Simulation summary

gas-phase dissociative electron attachment e⁻ + TaCl5(SMe2) → TaCl4(SMe2)⁻ + Cl by r2SCAN-D4//ωB97X-D3(BJ) (remark: not checked against measurements) → 0 K thermochemical threshold energy 2.19 eV
gaseous InMe2(GeH3)⁺, doublet, cation of: (germyl)dimethylindium by ωB97X-D3(BJ) → E$_{ZPE}$ 2.561 eV
complex of Pt(C2H5)Cl(CO)2 with Zn(C2H5)Cl formed when PtCl2(CO)2 and Zn(C2H5)2 exchange ligands in the gas phase, singlet state by ωB97X-D3(BJ) → Pt–Cl distance (bond broken in the reaction) 3.21 Å, Pt–Cl Mayer BO (bond cleaved in the reaction) 0.10, Zn–C distance (bond broken in the reaction) 3.95 Å, Zn–C Mayer BO (bond cleaved in the reaction) 0.00, Pt–C separation for the bond created by the reaction 2.08 Å, Mayer bond order (MBO) of the Pt–C bond created during the reaction 0.85
gas-phase dissociative electron attachment e⁻ + TiCl3(OtBu) → TiCl3⁻ + OtBu by r2SCAN-D4//ωB97X-D3(BJ) (remark: not checked against measurements) → 0 K thermochemical threshold energy 2.53 eV
diamond cubic Si (Fd-3m), interstitial C next to interstitial O, charge +1, spin 1/2, about Cs symmetry, nucleus: Si with 4 Si at 2.33 to 2.36 Å, 5.15 Å from the atom with the most spin, mean of 2 alike by HSE06 (remark: sensitive to the k-mesh) → net unpaired spin inside the atomic Voronoi polyhedron 0.016 electrons, local s-channel spin population (PAW-sphere projection) 0.001 electrons, p-projected spin magnetization within the atom's PAW sphere 0.006 electrons
In-Ga-Zn oxide (amorphous, 2:2:1 metal atomic ratio), O atom (bonded to 2 In and 1 Ga; 3.93 Å from the defect) at interstitial H (charge -1; as a hydroxyl; nearest metals Ga at 2.3 Å, In at 2.5 Å, In at 2.7 Å, In at 2.9 Å and Zn at 3.2 Å) by HSE06 on r2SCAN geometries (remark: such values missed their lab check; a learned potential made the glass; metals trap two of the electrons, and in HSE06 such forms are almost never as stable as charge +1) → NQCC C_Q for ¹⁷O 4.77 MHz
ZnEt2 adsorbed on hydroxylated wurtzite ZnO(0001), with 5.6 bridging OH per nm², coverage 0.92 per nm², intact by r2SCAN+rVV10 (remark: the slab has an unscreened polarization field; at best metastable, as a reacted form is lower in r2SCAN+rVV10; a bond of the surface opens) → Q$_{Bader}$(adsorbate), net 0.10 e, vacuum level shift upon adsorption 0.77 eV
gallium zinc oxide (amorphous, 1 Ga per 5 Zn), Zn atom (bonded to 4 O at 1.91 to 2.06 Å) (the lower in coupling of 2 such), pristine, quenched model 2 by r2SCAN (remark: such values missed their lab check; a learned potential made the glass) → zinc-67 quadrupolar coupling C_Q -25.2 MHz, quadrupolar asymmetry 0.49
α-Ge, P interstitial (P$_\text{i}$), +1 charge state, excluding phonon scattering by free carriers by r2SCAN + T-matrix and Boltzmann transport (remark: this method missed its lab check on dopants that give free carriers) → κ$_{ph}$ (T = 300 K, n$_{def}$ = 1 × 10¹⁷ cm⁻³) 59.9 W/mK, lattice thermal conductivity at 300 K for a defect concentration of 1 × 10¹⁸ cm⁻³ 56.4 W/mK, lattice heat conductivity for 1 × 10¹⁹ defects per cubic centimeter at 300 K 43.2 W/mK, κ$_L$ at 300 K with 1 × 10²⁰ defects/cm³ 20.8 W/mK
Mg2Rh (I4/mmm) by TASK (remark: not checked against measurements) → combined area of the spin-up and spin-down Fermi surfaces 23.6 Å⁻², v$_F$ (Fermi-surface average) 8.93 ×10⁵ m/s, DOS at E$_F$ 0.286 states/(eV atom)
gallium zinc oxide (amorphous, 2 Ga per 1 Zn), O atom (neighbours Ga at 1.84 Å (which has 4 O), Ga at 1.85 Å (3 O), Zn at 1.97 Å (4 O); 2.59 Å from the defect) at an O vacancy (charge +1; the missing O was bonded to 2 Ga and 1 Zn; nearest metals Ga at 1.8 Å, Zn at 2.4 Å, Ga at 3.0 Å, Ga at 3.1 Å and Ga at 3.2 Å) by HSE06 on r2SCAN geometries (remark: not checked against measurements; a learned potential made the glass; this form is never the stable one in HSE06) → contact hyperfine parameter for O-17 -63.3 MHz, ¹⁷O hyperfine coupling A$_{xx}$ (smallest-magnitude principal value) -51.0 MHz, principal ¹⁷O hyperfine coupling constant of intermediate magnitude -51.8 MHz, principal ¹⁷O HFCC (largest in magnitude) -87.1 MHz
α-Al$_2$O$_3$ (R-3c), Ru interstitial (Ru$_\text{i}$), net magnetization 1 μB (q = -1), 0 μB (q = -2) by HISS (remark: one charge is never the lowest (negative U); such values missed their lab check) → photoluminescence linewidth at 0 K for recombination of a valence-band hole with the defect in charge state -2 0.64 eV
aq. reaction forming SiF$_3$(NH$_2$) plus SiH$_3$(NHSiH$_3$) from HF plus SiF$_2$(NH$_2$)(N(SiH$_3$)$_2$), pure water as a continuum only, non-dissociated solutes at 1 mol/L by ωB97M-V/SMD//B3LYP-D4 (remark: checked against only a few measurements; the continuum hydrates HF too weakly) → change in Gibbs energy on reaction at 25 °C -66.1 kJ mol⁻¹, electronic energy of reaction -51.6 kJ mol⁻¹
zincblende ZnSe, As interstitial (As$_\text{i}$) by DD-RSH-CAM (remark: the guest may have taken a host atom's site) → shortest As–Se separation, defect charge +3 2.44 Å
trivalent Si center back-bonded to two Si atoms and one O atom near the interface of Si(001)/SiO$_2$/HfO$_2$, 0.5 Å into the Si from interface 4, the lower (001) face of Si against SiO2, total charge 0, reaction: Si• + H2O → Si-OH + H by r2SCAN+rVV10 (remark: one path at one site in one model; the released atom ends up bonded, not free; not checked against measurements) → energy change from the isolated neutral dangling bond and gaseous H$_2$O to the initial state -1.57 eV, apparent activation energy relative to the separated neutral dangling bond and gas-phase H$_2$O -0.15 eV, FS energy referenced to the separated reactants, neutral dangling bond and gas-phase H$_2$O -1.71 eV
transition state for diffusion of P into the Ni-terminated δ-Ni2Si(100) surface, axes b < a < c, 1.9 P atoms/nm², between its most stable site on the surface and that up to 2.15 Å deep by rev-vdW-DF2 (remark: the saddle leads to a state with a displaced host atom) → P local-mode frequency, lower of two normal to the migration path, host frozen 236 cm^-1, higher of the two P vibrational frequencies perpendicular to the path (host atoms fixed) 382 cm^-1
gas-phase ion-pair formation e⁻ + W(CO)4(NCMe) → W(CO)3(NCMe)⁻ + CO⁺ + e⁻, NCMe: acetonitrile by PBE0-D3(BJ)//ωB97X-D3(BJ) (remark: not checked against measurements) → 0 K thermochemical threshold energy 14.26 eV
indium gallium oxide (amorphous, 3 In per 1 Ga), O atom (bonded to 2 In and 1 Ga; 3.58 Å from the defect) at interstitial H (charge -1; as a hydroxyl; nearest metals In at 2.6 Å, In at 2.8 Å, In at 2.8 Å, In at 2.9 Å and Ga at 3.0 Å) by HSE06 on r2SCAN geometries (remark: such values missed their lab check; a learned potential made the glass; the structure isn't a minimum in HSE06; it may ionize in a larger cell; metals trap two of the electrons, and in HSE06 such forms are almost never as stable as charge +1; includes a lasting rearrangement of the glass) → NQCC C_Q for ¹⁷O 5.57 MHz
initially clean InP(110) after adsorption of 12.2 F atoms per nm², removal of one surface atom as In(g), A = 1.47 nm² per surface cell by r2SCAN+rVV10 (remark: not checked against measurements; a rebuilt layer, which a real surface needn't reach; an upper bound) → removal energy of the most easily removed site found, with surface species providing any ligands 4.80 eV
(2×2)-O_hcp/Ru(0001) at θ_O = 0.25, Hf atom (bonded to 4 F, and to O of the surface) of intact adsorbed HfF4, surface coverage 0.99 nm⁻² by r2SCAN ΔSCF on r2SCAN+rVV10 geometries (remark: not checked against measurements; less sure for a transition metal in a compound) → XPS chemical shift of Hf 4f7/2 vs. Hf bonded to 4 F in HfF$_4$(g) (adsorbate-free surface work function added) -3.49 eV, initial-state contribution to ΔCEBE(Hf 4f7/2) w.r.t. Hf bonded to 4 F in an isolated HfF$_4$ molecule, with the work function φ of the adsorbate-free slab added -0.41 eV, core-hole relaxation component of the hafnium 4f7/2 binding energy shift relative to Hf bonded to 4 F in an isolated HfF$_4$ molecule, vacuum-aligned by adding the work function of the adsorbate-free slab -3.08 eV
the gas-phase ligand exchange SiCl4 + AlH3 → SiHCl3 + AlH2Cl by PBE0-D3(BJ)//ωB97X-D3(BJ) (remark: not checked against measurements) → molar reaction enthalpy Δ$_r$H at T = 298 K -75.7 kJ mol⁻¹
β-Si$_3$N$_4$ (P6$_3$/m), Re incorporated on the Si sublattice (Re$_\text{Si}$), net magnetization 1 μB (q = +2), 2 μB (q = +1) by HISS + one-dimensional multiphonon theory with HSE06 coupling (remark: other routes probably dominate; such values missed their lab check badly, and real capture can be far faster) → σ$_p$ (direct multiphonon, 300 K, q = +1) 4.5e-21 cm²
α-cristobalite SiO$_2$ (101) with silanol number α$_{OH}$ = 4.9 nm⁻² (single silanols), adsorbed product of the step In-O-H* + Hf(NMe2)4 → In-O-Hf(NMe2)3* + HNMe2 (earlier: InMe3 binds at O-H and loses Me as CH4, then H2O replaces the grafted group's Me with OH, releasing CH4 (twice)), surface coverage 0.61 nm⁻² by r2SCAN on r2SCAN+rVV10 geometries (remark: the product may have lower forms) → adsorption-induced vacuum level shift ΔE$_{vac}$ (relative to the surface without adsorbate) -1.08 eV
low-density amorphous InGaZnO$_4$ (5.53 g/cm³), Ga atom (bonded to 4 O at 1.81 to 1.90 Å), pristine, quenched model 8 by HSE06 on r2SCAN geometries (remark: such values missed their lab check; a learned potential made the glass) → gallium-71 quadrupolar coupling C_Q 19.5 MHz
an extra Ge atom in amorphous Ta2N, relaxed from the largest voids, mean over sites by r2SCAN (remark: this method missed its lab check; a learned potential made the glass; the glass settled further at some sites; other atoms move most in some hops; single hops understate the barrier to diffusion) → minimum single-hop barrier 2.37 eV, transition-state solution energy for the easiest hop, relative to bulk germanium 2.02 eV
breaking of the Si-Si dimer bond of SiH-Si by OH⁻ in aqueous solution (silicon modeled as a nine-atom Si(100) cage, terminated with H), 3 additional explicit H₂O, etchant at 1 mol L⁻¹, alternative pathway (direct, no adduct) rather than the lowest found by ωB97M-V/C-PCM//B3LYP-D4 (remark: this method missed its lab check) → effective activation Gibbs energy at 25 °C (maximum rise above the lowest preceding minimum, reactants included) 53.7 kJ mol⁻¹
W (110), bare, full inhibitor layer of hexafluoroacetylacetone (enol) (bound by Hhfac → C5HO2F6* + ½ H2), surface cell area 1.48 nm², 2.0 molecules nm⁻² by rev-vdW-DF2//r2SCAN+rVV10 (remark: r2SCAN+rVV10 missed its lab check on layers' densities and losses) → mean energy of reaction per molecule -3.72 eV, reaction energy for returning the most weakly bound molecule to the layer -3.68 eV
bare TiSi$_2$ (001) substrate (C54 phase), surface Ti atom (bonded to 8 Si, and to Cl of the adsorbate; level with the adsorbate-free surface's top heavy atom; one of 3 alike) beside intact adsorbed Si2Cl6, surface coverage 0.64 nm⁻² by PBEsol ΔSCF on r2SCAN+rVV10 geometries (remark: its lab check passed, but had no case like this; the thin slab distorts; the surface is metastable, as it has a lower form; partly dissociated, with a bond stretched by over 18%; its calibration, in a metal, may not carry over; at best metastable, as a reacted form is lower; a bond of the surface opens) → Ti 2p3/2 core-level binding energy relative to E$_F$ (calibrated against one experimental peak) 453.90 eV
Te-doped 3C-SiC (F-43m, 7.6×10²⁰ cm⁻³, 1.56% of Si sites substituted), periodically repeated neutral dopants, lattice constants fixed at the undoped r2SCAN values, no SOC by TASK on r2SCAN geometries (remark: not checked against measurements) → Fermi velocity relative to that of the undoped band, corrected for supercell zone folding 0.98, band-unfolding weight on the Fermi surface 90 %, Te contribution to the band at the Fermi level 12 %, host band weight on the substitution site before doping (at the Fermi surface) 1.1 %
Si–Si bond rupture on H₂O attack in aqueous medium (silicon represented by the cluster SiH(OH)$_2$–SiH$_3$), extra explicit H2O: 3, medium: pure water, path: associative, not the lowest found by LC-ωPBE-D3(BJ)/SMD//B3LYP-D4 (remark: this method missed its lab check) → effective activation Gibbs energy at 25 °C (maximum rise above the lowest preceding minimum, reactants included) 113.5 kJ mol⁻¹
the gas-phase dissociation YF → Y + F by ωB97M-V//ωB97X-D3(BJ) (remark: not checked against measurements; an atom's spin-orbit lowering may be too small) → bond strength (BDE, 0 K) 6.86 eV
zinc- and silicon-codoped wurtzite GaN, with 25% and 25% of cation sites occupied, respectively, unstressed single-domain crystal, disorder represented by a single Ga$_{24}$Zn$_{12}$Si$_{12}$N$_{48}$ quasirandom cell by r2SCAN+rVV10 (remark: not checked against measurements) → C11 355 GPa, C12 135 GPa, C13 104 GPa, C33 400 GPa, C44 96 GPa